Simulation summary

When Ac3O4I in P4/mmm, no. 123 (absolute temperature 600 K) is calculated with r²SCAN, the lattice thermal conductivity along the a axis is 2.6 W/m-K, the lattice thermal conductivity along [010] is 2.6 W/m-K and the lattice thermal conductivity κl in the c direction is 0.44 W/m-K.
We ran r²SCAN on K2ZrGe2O7 in C2/c, no. 15 and found that its first moment of the normalized potassium partial phonon density of states is 124 1/cm, its first moment of the normalized zirconium partial phonon density of states is 226 1/cm, its first moment of the normalized germanium partial phonon density of states is 304 1/cm and its first moment of the normalized oxygen partial phonon density of states is 439 1/cm.